With ωB97M-V//ωB97X-D3(BJ), we obtain for gaseous MoF(NH2) (name: amidofluoromolybdenum) (remark: a ground state's spin is unsure) a proportion of Mo 5s character in the extra electron's orbital in the optimised anion structure of 70 %, a proportion of Mo 4d character in the extra electron's orbital in the optimised anion structure of 26 % and a root-mean-square radius of the excess electron's orbital at the optimized anion geometry of 2.4 Å.